DFT results

Ge3TeSe2 (space group C2/m) by DFT-HSE06 → calculated least direct gap 0.33 eV, calculated band gap with spin-orbit coupling 0.08 eV
La2Zn7Ga (space group P4mm) by DFT-r2SCAN → shear modulus 38 GPa, Young's modulus 97 GPa
Ca8Y7Bi8ZrSe32 (space group C2/m) by DFT-r2SCAN → shear modulus 28 GPa, Young's modulus 69 GPa
CaAl2As2O7 (space group R32) by DFT-HSE06 → calculated band gap 5.54 eV
PrMnSi2 (space group Cmcm) by DFT-r2SCAN → shear modulus 67 GPa, Young's modulus 158 GPa
Ti3SiN (space group Cmcm), (130) slab by DFT-r2SCAN (remark: on (130), next to Si and Ti) → energy of H2's fragments side by side in r2SCAN -1.68 eV
zirconium(IV) pyrophosphate (space group Pnnm) by DFT-r2SCAN → formation energy -2.84 eV per atom
mitrofanovite Pt3Te4 by r²SCAN+D4 → bulk modulus 62 GPa
rubidium tetratitanate (space group C2/m) by DFT-r2SCAN → formation energy -3.11 eV per atom
copper zinc tin sulphide (space group I-4), neutral S monovacancy, at the S-rich extreme by DFT-r2SCAN → formation energy 2.01 eV
CaNi2F6 (space group Pbcn), (110) slab by DFT-r2SCAN → surface energy 0.74 J/m²
LaNi2Ge3 (space group I4/mmm) by DFT-r2SCAN → magnetic moment 0.00 μB per atom
CrB11S12O54 (space group P1) by r²SCAN+rVV10 (remark: the magnetic order is undecided) → largest atomic moment 2.26 μB, magnetisation 0.04 T, lead of parallel spins over the best other order 0.0 meV per magnetic atom
double perovskite La2MgGeO6 by the study of doping limits (r²SCAN, against HSE06's band edges) → n-type doping limit below the conduction-band bottom 2.07 eV, p-type doping limit above the valence-band top 1.25 eV
ZnRuO4 (space group Cmmm), (110) slab by DFT-r2SCAN → work function 6.25 eV
Mg3Pd4Sb (space group R-3m) by r²SCAN+rVV10 → bulk modulus 116 GPa
TcGaSi (space group I4/mmm) by DFT-r2SCAN → magnetic moment 0.00 μB per atom
Ti4N3 (space group C2/m), neutral N monovacancy, at the N-rich extreme by DFT-r2SCAN → formation energy 3.89 eV
Ti6Ga2N (space group P-3m1), (0001) slab by DFT-r2SCAN → surface energy 2.00 J/m²
Ca5Rh (space group Pnma) by DFT-r2SCAN (remark: with most of the surface rearranged) → elongation of the equilibrium shape 1.08, flatness of the equilibrium shape 1.053, share of the equilibrium shape on its main form of face 41 %, mean surface energy of the equilibrium shape 0.57 J/m², formation energy of a 5 nm particle -0.062 eV per atom, sphericity of the equilibrium shape 0.95
Nb3SiTe6 (space group Pnma), (010) slab by r²SCAN+D4 → surface energy 0.15 J/m²
chalcopyrite LiInSe2 (space group I-42d) by r²SCAN+rVV10 → volume 25.9 Å³ per atom
SnGe (space group F-43m), (111) surface by DFT-r2SCAN → surface energy 1.02 J/m²
TaReSi (space group Ima2) by DFT-r2SCAN → magnetic moment 0.00 μB per atom